First-principles data

According to r²SCAN, NdCrS3 (Pnma) (at 300 K) has a median v_g of heat-carrying phonons along the κ_max direction of 2.0 km s⁻¹ and a median relaxation time τ of the heat carriers in the direction of maximum thermal conductivity of 7.0 ps.